First-principles data

Task: estimate the r²SCAN+rVV10+SOC result for Al2PdCaGe (I4mm).
Answer: volume 18.8 Å³ per atom

Q: What does DFT-LDA give for RuCuBr6 (C2/m)?
A: The density of states within about 0.2 eV of the Fermi level is 0.994 states/eV per atom, the spin polarisation near the Fermi level is -15.95 % and the largest spin moment on one atom is 0.752 μB.

Task: estimate the r2SCAN meta-GGA result for beta-cristobalite silicon dioxide (I-42d) (-1.2% (100) biaxial strain).
Answer: mean electron mass 0.54 electron masses
In experiments on SiO2 (amorphous), the electron mass is 0.5 m_e (film, tunnelling effective mass, thermally grown thin oxide, Fowler-Nordheim tunnelling).

Q: What does MACE-MPA-0 (machine-learned potential) give for TiNb4C3 (P6_3/mmc)?
A: The lowest optical phonon at the zone centre (negative if imaginary) is 30.15 cm⁻¹.

Task: estimate the r²SCAN+rVV10 result for manganese perrhenate (MnRe2O8) (P-3m1) (remark: not the ground state).
Answer: calculated band gap 1.98 eV

Q: What does r2SCAN meta-GGA give for InAg2CuLa4 (R-3m)?
A: The density of states within about 0.2 eV of the Fermi level is 0.847 states/eV per atom.

Q: What does DFT (PBEsol) give for Ni2Co3Ti (Amm2)?
A: The energy of formation is -0.09 eV per atom.

Q: What does HSE06 hybrid DFT give for PdZrSi (Pnma) (+4.5% (001) biaxial strain)?
A: The volume is 17.3 Å³ per atom.

Task: estimate the DFT (PBEsol) result for Ni4IrW (F-43m).
Answer: density of states within about 0.2 eV of the Fermi level 1.055 states/eV per atom

Task: estimate the HSE06 hybrid DFT result for ZrHf7C2N2 (Pmm2).
Answer: density of states within about 0.4 eV of the Fermi level 0.341 states/eV per atom

Task: estimate the BEEF-vdW result for TaAl2KO6 (R-3) (remark: doubtful).
Answer: hole mass (harmonic mean over directions) 2.546 m_e

Q: What does HSE06+D3 give for CO2 (Pbcn)?
A: The calculated smallest direct gap is 8.350 eV.